Calculated properties

Cu2HgSnTe4 [I-42m] was studied in r²SCAN, where its theoretical density equals 6.557 g/cm³, its average nearest-neighbor distance equals 2.644 Å, its length of lattice vector a equals 6.261 Å, its c equals 12.36 Å and its average nearest-neighbor distance at the 4-coordinate Sn site equals 2.808 Å. As measured, it has a density of 6.81 g/cm³ (tetragonal, calculated from lattice parameters, X-ray diffraction) and a = 6.162 Å (tetragonal).
cubic Ti7Ge [Pm-3] was studied in GGA-PBEsol, where its theoretical density equals 5.248 g/cm³, its average nearest-neighbor distance equals 2.593 Å, its length of lattice vector a equals 5.053 Å and its first-shell ⟨d⟩ at the Ti site equals 2.922 Å.
orthorhombic Sc2CuRh3Si4 [C222] was studied in r²SCAN, where its theoretical density equals 6.277 g/cm³, its average nearest-neighbor distance equals 2.465 Å, its length of lattice vector a equals 5.565 Å, its cell length b equals 9.818 Å, its c equals 5.564 Å and its Rh–neighbour distance averaged over the 4 closest atoms equals 2.356 Å.
monoclinic CdHgZn2Te2Se2 [P2] was studied in HSE, where its theoretical density equals 6.138 g/cm³, its average nearest-neighbor distance equals 2.594 Å, its length of lattice vector a equals 6.127 Å, its cell length b equals 6.104 Å, its c equals 6.199 Å and its β (conventional cell) equals 90.11 °.
hexagonal BiSeCl [P63mc] was studied in HSE06+D3, where its theoretical density equals 5.877 g/cm³, its average nearest-neighbor distance equals 2.856 Å, its length of lattice vector a equals 4.098 Å, its c equals 12.56 Å and its average nearest-neighbor distance at the 3-coordinate Cl site equals 2.924 Å.
B2 ScZn [Pm-3m] was studied in r²SCAN, where its theoretical density equals 4.960 g/cm³, its average nearest-neighbor distance equals 2.884 Å, its length of lattice vector a equals 3.330 Å and its average nearest-neighbor distance at the 8-coordinate Sc site equals 2.884 Å. When it is measured, a = 3.35 Å (CsCl type, 298 K).
Within r²SCAN, tetragonal ordered TaGe0.5Si1.5 [P4/nmm] is found to have a theoretical density of 9.643 g/cm³, an average nearest-neighbor distance of 2.695 Å, a length of lattice vector a of 4.659 Å, a c of 8.233 Å and an average nearest-neighbor distance at the 10-coordinate Ta site of 2.712 Å.
rhombohedral TiNb3Ru [R3m] was studied in r²SCAN, where its theoretical density equals 8.535 g/cm³, its average nearest-neighbor distance equals 2.710 Å, its length of lattice vector a equals 4.572 Å, its c equals 13.79 Å, its Ti–neighbour distance averaged over the 4 closest atoms equals 2.723 Å and its Nb–neighbour distance averaged over the 4 closest atoms equals 2.763 Å.
Within r²SCAN, ZnAl2O4 spinel [Fd-3m] (-2% biaxial strain in the (110) plane) is found to have a theoretical density of 4.742 g/cm³, an average nearest-neighbor distance of 1.893 Å, a min. Al–1NN distance of 1.884 Å, a maximum first-shell Al–neighbour separation r_max of 1.911 Å and a perpendicular strain ε_⊥ along the (110) normal of 1.411 %. As measured, unstrained ZnAl2O4 (gahnite, Fd-3m) has a density of 4.62 g/cm³ (298 K).
Within r²SCAN, cubic ScAu4Sn [F-43m] is found to have a theoretical density of 13.26 g/cm³, an average nearest-neighbor distance of 2.916 Å, a length of lattice vector a of 7.812 Å and an Au–neighbour distance averaged over the 6 closest atoms of 2.762 Å.
cubic Cu3Si [Pm-3m] was studied in r²SCAN, where its theoretical density equals 7.808 g/cm³, its average nearest-neighbor distance equals 2.543 Å, its length of lattice vector a equals 3.596 Å and its average nearest-neighbor distance at the 12-coordinate Si site equals 2.543 Å.
Ti3InB4 [Pmmm] was studied in r²SCAN, where its theoretical density equals 5.688 g/cm³, its average nearest-neighbor distance equals 2.074 Å, its length of lattice vector a equals 3.048 Å, its cell length b equals 3.290 Å, its c equals 8.782 Å and its first-shell ⟨d⟩ at the Ti site equals 2.376 Å.
Within r²SCAN, tetragonal Ti2Mg [I4/mmm] is found to have a theoretical density of 3.530 g/cm³, an average nearest-neighbor distance of 2.810 Å, a length of lattice vector a of 2.840 Å, a c of 14.00 Å and an average nearest-neighbor distance at the 12-coordinate Mg site of 3.099 Å.
Within r²SCAN, tetragonal Ti4Ru4C3N [I4mm] is found to have a theoretical density of 7.858 g/cm³, an average nearest-neighbor distance of 2.045 Å, a length of lattice vector a of 4.216 Å, a c of 15.36 Å and a first-shell ⟨d⟩ at the Ru site of 2.014 Å.
Within r²SCAN, trigonal In2GaAlAs4 [P3m1] is found to have a theoretical density of 5.075 g/cm³, an average nearest-neighbor distance of 2.519 Å, a length of lattice vector a of 4.152 Å, a c of 13.72 Å and an average nearest-neighbor distance at the 4-coordinate As site of 2.554 Å.
cubic Nb2RuCu [Fm-3m] was studied in r²SCAN, where its theoretical density equals 9.377 g/cm³, its average nearest-neighbor distance equals 2.721 Å, its length of lattice vector a equals 6.285 Å and its average nearest-neighbor distance at the 8-coordinate Nb site equals 2.721 Å.